[r2SCAN-L] FeCo2Pt [#123]: calculated band gap = 0.00 eV
[GW (G₀W₀@HSE06)] NaCdPS4 [#82]: calculated smallest direct gap = 5.339 eV
[r²SCAN] CmPt2 [#227], at a pressure of 6 GPa: N(E) within ~0.2 eV of EF = 0.378 states/eV per atom, spin polarisation near the Fermi level = 19.63 %, largest local spin magnetic moment μ_spin = 6.859 μB
[r²SCAN] La3Cu [Pnma], -0.75% biaxial strain in the (001) plane: longest Cu–X distance (X = first-shell neighbor) = 3.040 Å, (001) out-of-plane strain = 0.805 %
[DFT-LDA] PdIrSi2 [#99]: V/N = 13.5 Å3/atom
[GGA-PBEsol] MoTi2NbN4 [#160]: enthalpy of formation = -1.36 eV/atom
[GGA-PBEsol] Ti2MnF9 [#164]: enthalpy of formation = -3.12 eV/atom
[PET-OMAD-S (machine-learned potential)] LiNbPt2 [#123]: elastic constant C44 = 97.99 GPa, Poisson's ratio (Hill) = 0.286, longitudinal wave speed cL in a polycrystal = 3.838 km s⁻¹, transverse elastic wave velocity in the polycrystal = 2.102 km s⁻¹, Debye temperature from elastic constants = 287.4 K
[MACE-MPA-0 (machine-learned potential)] Mn2Fe5Pd [#99]: elastic constant C44 = 103.2 GPa, Poisson's ratio (Hill) = 0.304, longitudinal wave speed cL in a polycrystal = 4.831 km s⁻¹, transverse elastic wave velocity in the polycrystal = 2.563 km s⁻¹, Debye temperature from elastic constants = 368.3 K
[GGA-PBEsol] Hg2Tl4SeTe [#10]: enthalpy of formation = -0.17 eV/atom
[r²SCAN] chalcopyrite-type zinc silicon phosphide: V/N = 18.9 Å3/atom
[MACE-MPA-0 (machine-learned potential)] boron antimonide (BSb) [#136]: V/N = 19.6 Å3/atom